{"compound": "Al1 In1 Se2", "space_group": "I4/mcm", "method": "r²SCAN+rVV10", "formation energy [eV/atom]": -0.8}
{"compound": "Bi1 Na1 Sn1", "space_group": "P63mc", "system": "spin polarization neglected", "method": "r²SCAN", "formation energy [eV/atom]": -0.2}
{"compound": "KLaO2", "space_group": "R-3m", "method": "r²SCAN+U", "formation energy [eV/atom]": -2.9}
{"compound": "cristobalite-type aluminum phosphate", "space_group": "I-4", "method": "PBE", "formation energy [eV/atom]": -2.6, "measured": "AlPO4 (hexagonal, P3121): formation enthalpy -1734 kJ/mol (298.15 K)"}